With PBEsol, we obtain for cubic C1 Fe2 Mn1 V3 (Fd3̄m) a resistivity ρ at 300 K of 163.5 uOhm cm.